Compound & Case & Functional & Remark & Binding energy E$_b$ of the molybdenum 3d5/2 level with respect to the Fermi energy after calibration to one experimental line [eV] & Mo 3d5/2 CLS relative to the substrate component [eV] \\
\hline
Mo(110) (clean surface) & surface Mo atom (bonded to 10 Mo, and to O of the adsorbate; 0.1 Å above the adsorbate-free surface's top heavy atom; one of 3 alike) beside reacted MoO2Cl2 (split into ClMo (on Mo), 2 × O (on Mo) and Cl (on Mo)), surface concentration Γ = 0.89 nm⁻² & PBEsol ΔSCF on r2SCAN+rVV10 geometries & its lab check passed, but had no case like this; other products may be lower & 227.96 & 0.06 \\